DFT results

amorphous indium gallium zinc oxide with an atomic ratio of In:Ga:Zn = 2:1:2, O atom (neighbours In at 2.07 Å (which has 5 O), In at 2.13 Å (5 O), In at 2.15 Å (5 O), Zn at 2.20 Å (4 O)), defect-free, quenched sample 3, 1 eV broadening, energy scale calibrated to ZnO's measured peak by r2SCAN with a full core hole (remark: not checked against measurements; a learned potential made the glass) → cross section at the 1st of 3 maxima in the O K-edge NEXAFS spectrum 1.22 Mb, oxygen K-edge photoabsorption cross section at peak 2 of 3 0.68 Mb, peak absorption cross section σ_peak at the oxygen K edge (3rd peak out of 3) 0.65 Mb
low-density a-InGaZnO4 (ρ = 5.24 g/cm³), O atom (neighbours Ga at 1.83 Å (which has 4 O), In at 2.05 Å (5 O), In at 2.18 Å (6 O)), defect-free, quenched sample 4, 1 eV broadening, energy scale calibrated to ZnO's measured peak by r2SCAN with half a core hole (remark: not checked against measurements; a learned potential made the glass) → cross section at the 1st of 3 maxima in the O K-edge NEXAFS spectrum 1.07 Mb, oxygen K-edge photoabsorption cross section at peak 2 of 3 1.09 Mb, peak absorption cross section σ_peak at the oxygen K edge (3rd peak out of 3) 0.40 Mb